DFT results

Calculations on a nearest-neighbor Sn(Ga)–B(Ga) pair in wurtzite GaN (space group P63mc) (charge state +1) with r²SCAN yield a Bader partial charge q on one nitrogen atom lying 3.5 Å from the defect center of -1.59 e, a mean Bader charge per atom for 4 Ga atoms lying 4.1 Å from the defect center of 1.61 e and a Bader partial charge q on one gallium atom lying 4.6 Å from the defect center of 1.61 e.